Computed values

formula & symmetry & theory & average DOS within approximately ±0.4 eV of the Fermi level [states/eV per atom] & E − E(I-42d ordering) [meV/atom] \\
\hline
silver gallium selenide & Pmn21, no. 31 & PBEsol & 0.089 & 75.29 \\